{"compound": "Li4SnS4", "space_group": "I222", "method": "r2SCAN meta-GGA", "mass density [g/cc]": 2.48, "cohesive energy [eV/atom]": 3.58, "observed": "Li4SnS4 (orthorhombic, Pnma): density 2.6 g/cm³ (100 K, X-ray density)"}